Simulation summary

Task: estimate the DFT-r2SCAN result for Sc₃RhNi₂Si₃ [Amm2, no. 38].
Answer: volume 15.0 Å³ per atom

Task: estimate the DFT-PBEsol result for Ga5PSb4 [Imm2].
Answer: volume 26.6 Å³ per atom

Task: estimate the DFT (LDA) result for Au2Al [I41/amd].
Answer: volume 16.8 Å³ per atom

Q: What does r2SCAN+D3(BJ) give for Hf2TiSnS4Se4 [C2/m]?
A: The volume is 23.4 Å³ per atom.